Simulation summary

Task: estimate the PBEsol result for BaAl2ZrO6 (R32) (at 4.5 GPa).
Answer: V/N 10.6 Å³ per atom

Task: estimate the GFN1-xTB (tight binding) result for InGa₅N₆ (P3m1, no. 156) ((0001) in-plane biaxial strain of +1.5%).
Answer: V/N 13.9 Å³ per atom